First-principles data

Formula	Method	Remark	Bond dissociation energy (BDE) at 0 K [eV]
the gas-phase dissociation Si(NEtMe)(OMe)3 → Si(OMe)3 + NEtMe	B2GP-PLYP-D3(BJ)//ωB97X-D3(BJ)	not checked against measurements	4.34